crystal; space group; case; theory; remark; result
ZnCdMgO3; P21/m; -; DFT-PBEsol; -; formation energy -1.7 eV atom⁻¹
Bi2CeCu3; P-3m1; -; DFT-HSE06; -; calculated energy gap 0.0 eV
AlYSi2O7; C2; -; HSE06+BSE; -; n(589 nm) with excitonic effects 1.825
InZnAg2; Cmmm; -; revTPSS; doubtful: it includes the strain energy of another functional's geometry; formation energy 0.0 eV atom⁻¹
CrVTa10; C2/m; -; DFT-PBEsol; -; lowest optical phonon frequency at Γ (imaginary shown as negative) 85.92 cm⁻¹
Zn7S5Te2; R3m; -; DFT-PBEsol; -; formation energy -0.6 eV atom⁻¹
Cd4MgS2Se3; Imm2; -3% (001) biaxial strain; DFT-PBEsol; -; lowest optical phonon frequency at Γ (imaginary shown as negative) 32.36 cm⁻¹
YNiSiN; P4/nmm; -; DFT-HSE06; -; DOS near E_F (about ±0.2 eV) 0.277 states/eV per atom
Ni2FeTe4; C2/m; under 10 GPa; PET-OMat-S (machine-learned potential); without LO-TO splitting; highest optical phonon frequency at Γ 248 cm⁻¹
Al2Te2S; P1; -; DFT-PBEsol; -; mean atomic volume 27 Å3/atom
ZnMgHg4Se4Te2; C222; -; LAK; doubtful: it includes the strain energy of another functional's geometry; E_mix (ref. Hg2ZnSe2Te and Hg2MgSe2Te, both I-4m2) -0.028 meV/atom
RbBiSeTe; R3m; -; DFT-PBEsol; -; lowest optical phonon frequency at Γ (imaginary shown as negative) 55.17 cm⁻¹
MgCd2ZnSSe3; Pm; -; PET-OMAD-S (machine-learned potential); -; mean atomic volume 25 Å3/atom
Nb3S2; I4/mmm; -; rVV10; without LO-TO splitting; highest optical phonon frequency at Γ 310 cm⁻¹
ordered AlAs0.4Sb0.6; R-3m; -3% (11-20) biaxial strain; r2SCAN-L; doubtful; strain energy 14.45 meV/atom
Ca2AgO6I; R3; +1.5% uniaxial strain along [1-100]; DFT-r2SCAN; -; mean long-wavelength refractive index 1.940
ScBaTe3; C2/m; -; DFT-r2SCAN; doubtful: it relaxed to a cell whose proportions differ from the given one's by over 8%; Debye temperature derived from elastic moduli 148.7 K
Ir5Co3Nb4; P2/m; -; DFT (LDA); doubtful: it includes the strain energy of another functional's geometry; E_mix (ref. NbCo2 and NbIr2, both Fd-3m) -81.63 meV/atom
Y3PS2; Immm; -; MS1; -; formation energy -2.1 eV atom⁻¹
SnSc; Cmcm; -; r2SCAN+SOC; -; mean atomic volume 24 Å3/atom
InSc2P; C2/m; -; PET-OMat-S (machine-learned potential); -; ω_max(Γ) of the simulation cell 354.6 cm⁻¹
Rb2VMnF6; Fm-3m; -; DFT-PBEsol; -; mean atomic volume 15 Å3/atom
Pt2YCa; P4/mmm; -; DFT-r2SCAN; -; formation energy -1.2 eV atom⁻¹
TiGe; Pnma; constrained to the TiSi lattice; DFT-r2SCAN; -; DOS near E_F (about ±0.2 eV) 0.251 states/eV per atom